Computed values

We ran optB88-vdW//rev-vdW-DF2 on the reaction TiF4* + SiCl3* → TiF3* + SiCl3F* on Si-terminated C49-TiSi2(021) (axes a < c < b) (remark: the same calculation in rev-vdW-DF2 missed its lab check; the saddle is only one stage's, and another may be higher; DFT didn't follow the whole path) and found that its energy barrier measured from the isolated adsorbed reactants is 0.67 eV. When the Langmuir–Hinshelwood step MoH* + H* → Mo* + H2* on Si-terminated tetragonal MoSi2(112) is calculated with optB88-vdW//rev-vdW-DF2 (remark: the same calculation in rev-vdW-DF2 missed its lab check; probably too high; only an estimate, as no saddle converged), the energy barrier measured from the isolated adsorbed reactants is 0.87 eV. When TiI4* + Al* → TiI3* + AlI* on Al-terminated Al3Ti(110) is calculated with optB88-vdW//rev-vdW-DF2 (remark: the same calculation in rev-vdW-DF2 missed its lab check), the energy barrier measured from the isolated adsorbed reactants is 0.28 eV. When CHCCHCHCC* + O* → CCCHCHCC* + OH* on Mo(110) is calculated with r2SCAN+rVV10//rev-vdW-DF2 (remark: the same calculation in rev-vdW-DF2 missed its lab check), the energy barrier measured from the isolated adsorbed reactants is 1.94 eV. We ran optB88-vdW//rev-vdW-DF2 on the Ru(0001) surface reaction Cp + O → cyclo[CCHCHCHCH] + OH (all species adsorbed) (remark: the same calculation in rev-vdW-DF2 missed its lab check) and found that its energy barrier measured from the isolated adsorbed reactants is 1.83 eV. When the reaction Si2H6* + I* → SiH3SiH2* + HI* on Si-terminated TaSi2(10-12) precovered with 6.5 I per nm² (1.53 nm² of surface per periodic cell) is calculated with optB88-vdW//rev-vdW-DF2 (remark: the same calculation in rev-vdW-DF2 missed its lab check on clean surfaces' barriers; the surface itself rearranges; an adsorbed state may be short-lived; the barrier may be too high, as the path starts above the reactants' lowest state; the layer rearranges into a higher form than its reference, and a lower one may exist; the search may have missed a lower arrangement of the layer; only an estimate, as no saddle converged), the energy barrier measured from the isolated adsorbed reactants is 2.90 eV and the transition-state energy relative to the separately adsorbed products is 2.04 eV. When CH3N(CH3)CH2C(CH3)(O)O* + O* → CH3N(CH3)CHC(CH3)(O)O* + OH* on Cu(111) is calculated with rev-vdW-DF2 (remark: this method missed its lab check), the energy barrier measured from the isolated adsorbed reactants is 1.06 eV. We ran optB88-vdW//rev-vdW-DF2 on the reaction NbI5* + SiH3* → NbI4* + SiH3I* on Si-terminated NbSi2(10-12) (remark: the same calculation in rev-vdW-DF2 missed its lab check; only an estimate, as no saddle converged) and found that its energy barrier measured from the isolated adsorbed reactants is 0.94 eV. When AlCl3* + ScCl3* → AlCl4* + ScCl2* on Al3Sc(111) (Al/Sc termination) is calculated with optB88-vdW//rev-vdW-DF2 (remark: the same calculation in rev-vdW-DF2 missed its lab check; only an estimate, as no saddle converged; further bonds break past the saddle; the top lies below the separated reactants or products), the energy barrier measured from the isolated adsorbed reactants is 0.37 eV. When the reaction CHCHCHCCHCO* + O* → CCHCHCCHCO* + OH* on Ir(111) is calculated with optB88-vdW//rev-vdW-DF2 (remark: the same calculation in rev-vdW-DF2 missed its lab check), the energy barrier measured from the isolated adsorbed reactants is 1.75 eV. When the reaction Rh(MeCp)* + O* → Rh(cyclo[C(CH2)CHCHCHCH])* + OH* on Rh(211) is calculated with RPBE//rev-vdW-DF2, the energy barrier measured from the isolated adsorbed reactants is 1.49 eV. We ran rev-vdW-DF2 on the reaction Ta(CH3CH(CH2)CH3)Br4* + H* → TaBr4* + CH3CH(CH3)CH3* on Al-terminated Al3Ta(110) (remark: this method missed its lab check) and found that its energy barrier measured from the isolated adsorbed reactants is 0.48 eV. We ran optB88-vdW//rev-vdW-DF2 on the formation of CH3C(O)CHC(CH2)O* + OH* from acac* + O* on the Co(0001) facet (acac: acetylacetonate) (remark: the same calculation in rev-vdW-DF2 missed its lab check; the barrier may be too low, as DFT didn't follow the whole path) and found that its energy barrier measured from the isolated adsorbed reactants is 1.10 eV. When the reaction H2O* + O* → 2 OH* on Al/Ir-terminated IrAl(110) is calculated with optB88-vdW//rev-vdW-DF2 (remark: the same calculation in rev-vdW-DF2 missed its lab check), the energy barrier measured from the isolated adsorbed reactants is 0.38 eV. When the Langmuir–Hinshelwood step NH3* + F* → NH2* + HF* on the Al-terminated (110) face of γ-TiAl is calculated with rev-vdW-DF2 (remark: this method missed its lab check; a lower minimum lies just before the saddle), the energy barrier measured from the isolated adsorbed reactants is 1.54 eV. We ran optB88-vdW//rev-vdW-DF2 on the reaction Mo((CH3)3CNH)(NH)* + H* → Mo(NH)* + (CH3)3CNH2* on Mo/N-terminated β-Mo2N(001) (remark: the same calculation in rev-vdW-DF2 missed its lab check; only an estimate, as no saddle converged) and found that its energy barrier measured from the isolated adsorbed reactants is 2.22 eV. When the Langmuir–Hinshelwood step W(CH3)* + H* → W* + CH4* on Si-terminated tetragonal WSi2(112) is calculated with RPBE//rev-vdW-DF2 (remark: probably too high; only an estimate, as no saddle converged), the energy barrier measured from the isolated adsorbed reactants is 1.30 eV. We ran r2SCAN+rVV10//rev-vdW-DF2 on the reaction Ni(CH2CHCH2)(Cp)* + H* → Ni(CH2CHCH2)* + CpH* on Ni(111) (remark: the same calculation in rev-vdW-DF2 missed its lab check; the path may rise further; a lower path, on which other bonds change too, may exist; only an estimate, as no saddle converged) and found that its energy barrier measured from the isolated adsorbed reactants is 0.56 eV. We ran optB88-vdW//rev-vdW-DF2 on AlF_ads + H_ads → Al_ads + HF_ads on the (110) surface of tungsten (remark: the same calculation in rev-vdW-DF2 missed its lab check) and found that its energy barrier measured from the isolated adsorbed reactants is 2.54 eV. When the reaction Co(EtCp)* + H* → Co* + EtCpH* on Si-terminated CoSi2(111) (EtCpH: 1-ethylcyclopentadiene) is calculated with optB88-vdW//rev-vdW-DF2 (remark: the same calculation in rev-vdW-DF2 missed its lab check; the saddle is only one stage's, and another may be higher; DFT didn't follow the whole path; the saddle is mainly another motion than the bond's breaking), the energy barrier measured from the isolated adsorbed reactants is 1.75 eV. When the reaction MoCp2* + H* → Mo(Cp)* + CpH* on Si-terminated Mo3Si(110) is calculated with RPBE//rev-vdW-DF2 (remark: the saddle is only one stage's, and another may be higher; DFT didn't follow the whole path), the energy barrier measured from the isolated adsorbed reactants is 0.34 eV. We ran rev-vdW-DF2 on the reaction TiCl4* + SiI3* → TiCl3* + SiClI3* on Si-terminated TiSi(210) (axes b < c < a) (remark: this method missed its lab check; an adsorbate has partly split; close to its periodic image, so may depend on the cell's size; only an estimate, as no saddle converged) and found that its energy barrier measured from the isolated adsorbed reactants is 1.59 eV. When the reaction Ni(CH3CH(CH2)CH3)Cl* + H* → NiCl* + CH3CH(CH3)CH3* on Al/Ni-terminated NiAl(110) is calculated with optB88-vdW//rev-vdW-DF2 (remark: the same calculation in rev-vdW-DF2 missed its lab check), the energy barrier measured from the isolated adsorbed reactants is 0.39 eV.